Simulation summary

porous organosilicate glass (SiCOH) with two methyl groups to three Si (modelled as Si27C18O45H54), reaction Si-O + HF → Si-F + H-O of one molecule with one Si-O bond, at one 1.63 Å bond picked for a low product, with the attacked Si bonded to 3 O and 1 C, and the leaving O to 2 Si at an angle of 138° to the bond; PBE0-D3(BJ) on r2SCAN+rVV10 geometries (remark: not checked against measurements; the glass is a bond-switching model); pre-reaction complex (PRC) formation energy from the free gas molecule and the empty glass host -0.33 eV
amorphous Hf2Si2O5N2, reaction Si-N + NH3 → Si-NH2 + H-N of one molecule with one Si-N bond, at one 1.78 Å bond picked for a low transition state and for a low product, with the attacked Si bonded to 3 O and 1 N, and the leaving N to 3 Si at angles of 116° and 120° to the bond; PBE0-D3(BJ) on r2SCAN+rVV10 geometries (remark: not checked against measurements; a learned potential made the glass; the search is unsure in glasses with a metal); pre-reaction complex (PRC) formation energy from the free gas molecule and the empty glass host -0.24 eV
a-SiC:H (42 at.% H, Si₄₀C₄₄H₆₀), reaction Si-CH3 + HCl → Si-Cl + CH4 of one molecule with one Si-CH3 bond, at one 1.88 Å bond picked for a low transition state and as typical, with the attacked Si bonded to 4 C, and the leaving C to 3 H and 1 Si at angles of 106°, 108° and 120° to the bond; r2SCAN+rVV10 (remark: not checked against measurements; the glass is a bond-switching model); pre-reaction complex (PRC) formation energy from the free gas molecule and the empty glass host 0.26 eV
amorphous SiOₓ with x = 1.75 (modelled as Si40O70), reaction Si-O + NH3 → Si-NH2 + H-O of one molecule with one Si-O bond, at one 1.63 Å bond picked for a low product, with the attacked Si bonded to 4 O, and the leaving O to 2 Si at an angle of 139° to the bond; rev-vdW-DF2 on r2SCAN+rVV10 geometries (remark: not checked against measurements; the glass is a bond-switching model); pre-reaction complex (PRC) formation energy from the free gas molecule and the empty glass host -0.35 eV